First-principles data

Rb2Pb2STe2 (C2/m, no. 12)
functional: r²SCAN
average ε∞: 6.191
directionally averaged long-wavelength refractive index: 2.488